At the LAK on r²SCAN geometries level, a Zn atom (bonded to 4 O; 3.44 Å from the defect) at an O vacancy holding two H (charge 0; as two H on metals; the missing O was bonded to 2 In and 2 Zn; nearest metals Zn at 1.8 Å, In at 2.2 Å, In at 2.4 Å, Zn at 2.6 Å and Ga at 3.3 Å) in a-InGaZnO (In:Ga:Zn = 1:1:2) (remark: such values missed their lab check; a learned potential made the glass) shows a ⁶⁷Zn C_Q of 42.9 MHz.

According to LAK on r²SCAN geometries, a Zn atom (bonded to 4 O; 3.24 Å from the defect) at interstitial H (charge -1; as H on metal; nearest metals Zn at 1.7 Å, Ga at 2.0 Å, Zn at 2.0 Å, Ga at 3.1 Å and Zn at 3.2 Å) in amorphous In-Ga-Zn oxide (In:Ga:Zn = 2:1:2) (remark: such values missed their lab check; a learned potential made the glass; usually not the lowest form at this charge) has a ⁶⁷Zn C_Q of -18.6 MHz.

According to r²SCAN with semicore states, a Zn atom (bonded to 5 O at 1.95 to 2.22 Å) in amorphous Ga-Zn oxide (Ga:Zn = 1:1) (defect-free, quenched sample 3) (remark: such values missed their lab check; a learned potential made the glass) has a ⁶⁷Zn C_Q of -14.6 MHz.

At the r²SCAN with semicore states level, a Zn atom (bonded to 4 O at 1.88 to 2.00 Å) in a-InGaZnO (In:Ga:Zn = 1:1:4) (defect-free, quenched sample 6) (remark: such values missed their lab check; a learned potential made the glass) shows a ⁶⁷Zn C_Q of -18.2 MHz.

According to r²SCAN with semicore states, a Zn atom (bonded to 4 O at 1.89 to 2.00 Å) in amorphous In-Zn oxide (In:Zn = 1:3) (defect-free, quenched sample 5) (remark: such values missed their lab check; a learned potential made the glass) has a ⁶⁷Zn C_Q of -22.5 MHz.

According to LAK on r²SCAN geometries, a Zn atom (bonded to 5 O and 1 H; to 5 O without the defect; 2.25 Å from the defect) at interstitial H (charge -1; as H on metal; nearest metals Zn at 1.6 Å, Zn at 2.2 Å, Zn at 2.7 Å, In at 2.8 Å and Zn at 3.0 Å) in amorphous InZnO_x (In/Zn = 2/1) (remark: such values missed their lab check; a learned potential made the glass; usually not the lowest form at this charge; includes a lasting rearrangement of the glass; the sign means little, as η is near 1) has a ⁶⁷Zn C_Q of -14.4 MHz.

At the r²SCAN with semicore states level, a Zn atom (bonded to 4 O at 1.91 to 2.10 Å) in a-InGaZnO (In:Ga:Zn = 1:2:1) (defect-free, quenched sample 6) (remark: such values missed their lab check; a learned potential made the glass) shows a ⁶⁷Zn C_Q of 23.9 MHz.

According to LAK on r²SCAN geometries, a Zn atom (bonded to 4 O; 3.71 Å from the defect) at an O vacancy with one H 4.0 Å away (charge -1; as H on metal; the missing O was bonded to 1 Ga and 2 Zn; the metals nearest to the vacant site are Zn at 1.4 Å, Zn at 1.7 Å, Ga at 2.1 Å, Ga at 3.1 Å and Zn at 3.2 Å) in amorphous GaZnO_x (Ga/Zn = 1/2) (remark: such values missed their lab check; a learned potential made the glass; metals trap two of the electrons, and in HSE06 such forms are almost never as stable as charge +1) has a ⁶⁷Zn C_Q of 44.7 MHz.

According to r²SCAN with semicore states, a Zn atom (bonded to 5 O at 2.04 to 2.35 Å) in amorphous In-Zn oxide (In:Zn = 1:2) (defect-free, quenched sample 5) (remark: such values missed their lab check; a learned potential made the glass) has a ⁶⁷Zn C_Q of -17.2 MHz.

At the LAK on r²SCAN geometries level, a Zn atom (neighbours O at 2.00, 2.05, 2.06 and 2.09 Å; H at 1.70 Å; nearest metal Ga at 3.07 Å; 1.7 Å from the defect) at interstitial H (charge -1; as H on metal; nearest metals Zn at 1.7 Å, Zn at 1.8 Å, Ga at 3.1 Å, Zn at 3.1 Å and Ga at 3.2 Å) in a-InGaZnO (In:Ga:Zn = 3:2:1) (remark: such values missed their lab check; a learned potential made the glass; usually not the lowest form at this charge) shows a ⁶⁷Zn C_Q of 18.0 MHz and a η (EFG) of 0.53.

According to HSE06 on r²SCAN geometries, a Zn atom (with a share of the trapped electrons; neighbours O at 1.97, 2.00 and 2.10 Å; nearest metal In at 2.54 Å; 1.42 Å from the defect) at an O vacancy (charge 0; the missing O was bonded to 2 In, 1 Ga and 1 Zn; nearest metals Zn at 1.4 Å, In at 1.8 Å, In at 2.3 Å, Ga at 2.7 Å and Ga at 3.8 Å) in a-InGaZnO (In:Ga:Zn = 2:3:1) (remark: such values missed their lab check; a learned potential made the glass; the sign means little, as η is near 1) has a ⁶⁷Zn C_Q of -18.1 MHz and a η (EFG) of 0.95.

According to HSE06 on r²SCAN geometries, a Zn atom (bonded to 4 O; 3.13 Å from the defect) at an O vacancy holding two H (charge +2; as one H on metal and a hydroxyl; the missing O was bonded to 1 Ga and 3 Zn; nearest metals Zn at 1.9 Å, Zn at 2.0 Å, Zn at 2.3 Å, Ga at 3.1 Å and Zn at 3.4 Å) in a-InGaZnO (In:Ga:Zn = 2:1:3) (remark: such values missed their lab check; a learned potential made the glass) has a ⁶⁷Zn C_Q of 15.9 MHz.

At the LAK on r²SCAN geometries level, a Zn atom (bonded to 4 O; 2.44 Å from the defect) at interstitial H (charge +1; as a hydroxyl; nearest metals Zn at 2.4 Å, Ga at 2.5 Å, In at 2.7 Å, In at 2.7 Å and In at 3.0 Å) in a-InGaZnO (In:Ga:Zn = 5:1:6) (remark: such values missed their lab check; a learned potential made the glass; includes a lasting rearrangement of the glass) shows a ⁶⁷Zn C_Q of 14.3 MHz.

According to r²SCAN, a Zn atom (neighbours O at 1.93, 1.98, 2.00 and 2.40 Å; H at 1.69 Å; nearest metal Ga at 2.92 Å; 1.69 Å from the defect) at interstitial H (charge -1; as H on metal; nearest metals Zn at 1.7 Å, In at 1.8 Å, Ga at 2.8 Å, In at 3.3 Å and In at 3.4 Å) in a-InGaZnO (In:Ga:Zn = 4:1:1) (remark: such values missed their lab check; a learned potential made the glass; usually not the lowest form at this charge) has a ⁶⁷Zn C_Q of -21.5 MHz and a η (EFG) of 0.44.

At the HSE06 on r²SCAN geometries level, a Zn atom (bonded to 4 O; 3.30 Å from the defect) at an O vacancy holding two H (charge 0; as two H on metals; the missing O was bonded to 2 Ga and 1 Zn; nearest metals Ga at 2.0 Å, Zn at 2.0 Å, Ga at 2.3 Å, Ga at 3.2 Å and Ga at 3.2 Å) in amorphous Ga-Zn oxide (Ga:Zn = 2:1) (remark: such values missed their lab check; a learned potential made the glass) shows a ⁶⁷Zn C_Q of -21.8 MHz.

At the r²SCAN level, a Zn atom (bonded to 4 O; 2.49 Å from the defect) at interstitial H (charge -1; as a hydroxyl; nearest metals Zn at 2.5 Å, Zn at 2.6 Å, In at 2.8 Å, Ga at 2.9 Å and Zn at 3.1 Å) in amorphous InGaZnO4 of low density (5.24 g/cm³) (remark: such values missed their lab check; a learned potential made the glass; the structure isn't a minimum in HSE06; metals trap two of the electrons, and in HSE06 such forms are almost never as stable as charge +1) shows a ⁶⁷Zn C_Q of -23.3 MHz and a η (EFG) of 0.71.

According to LAK on r²SCAN geometries, a Zn atom (bonded to 4 O; 2.49 Å from the defect) at interstitial H (charge -1; as a hydroxyl; nearest metals Zn at 2.3 Å, Zn at 2.5 Å, Zn at 2.5 Å, Zn at 2.5 Å and In at 2.8 Å) in amorphous InZnO_x (In/Zn = 1/5) (remark: such values missed their lab check; a learned potential made the glass; it may ionize in a larger cell; metals trap two of the electrons, and in HSE06 such forms are almost never as stable as charge +1; includes a lasting rearrangement of the glass; the sign means little, as η is near 1) has a ⁶⁷Zn C_Q of 27.4 MHz.

According to LAK on r²SCAN geometries, a Zn atom (bonded to 4 O at 1.95 to 2.02 Å) in a-InGaZnO (In:Ga:Zn = 1:3:6) (defect-free, quenched sample 5) (remark: such values missed their lab check; a learned potential made the glass) has a ⁶⁷Zn C_Q of 19.9 MHz.

At the r²SCAN level, a Zn atom (with a share of the trapped electrons; neighbours O at 1.95, 2.08 and 2.39 Å; nearest metal Ga at 2.36 Å; 2.25 Å from the defect) at interstitial H (charge -1; as a hydroxyl; nearest metals Zn at 2.2 Å, Ga at 2.6 Å, Ga at 2.7 Å, Ga at 2.8 Å and Ga at 2.9 Å) in amorphous GaZnO_x (Ga/Zn = 5/1) (remark: such values missed their lab check; a learned potential made the glass; metals trap two of the electrons; includes a lasting rearrangement of the glass; the sign means little, as η is near 1) shows a ⁶⁷Zn C_Q of 33.8 MHz and a η (EFG) of 0.95.

At the LAK on r²SCAN geometries level, a Zn atom (bonded to 4 O; 3.31 Å from the defect) at interstitial H (charge -1; as H on metal; nearest metals In at 1.9 Å, In at 2.0 Å, Zn at 2.3 Å, Zn at 2.8 Å and In at 3.2 Å) in amorphous In-Ga-Zn oxide (In:Ga:Zn = 3:1:2) (remark: such values missed their lab check; a learned potential made the glass; usually not the lowest form at this charge) shows a ⁶⁷Zn C_Q of 10.9 MHz.

At the r²SCAN level, a Zn atom (bonded to 3 O; to 4 O without the defect; 3.70 Å from the defect) at interstitial H (charge -1; as a hydroxyl; nearest metals Zn at 2.5 Å, Zn at 2.5 Å, Zn at 2.8 Å, Zn at 2.9 Å and Ga at 3.0 Å) in amorphous GaZnO_x (Ga/Zn = 1/5) (remark: such values missed their lab check; a learned potential made the glass; metals trap two of the electrons, and in HSE06 such forms are almost never as stable as charge +1; includes a lasting rearrangement of the glass; the sign means little, as η is near 1) shows a ⁶⁷Zn C_Q of 19.0 MHz and a η (EFG) of 0.93.

At the HSE06 on r²SCAN geometries level, a Zn atom (bonded to 4 O; 2.39 Å from the defect) (the lower in coupling of 2 such) at interstitial H (charge -1; as a hydroxyl; nearest metals Zn at 2.4 Å, Zn at 2.4 Å, Zn at 2.5 Å, In at 2.5 Å and In at 3.1 Å) in amorphous In-Zn oxide (In:Zn = 5:1) (remark: such values missed their lab check; a learned potential made the glass; metals trap two of the electrons, and in HSE06 such forms are almost never as stable as charge +1; includes a lasting rearrangement of the glass) shows a ⁶⁷Zn C_Q of -19.0 MHz.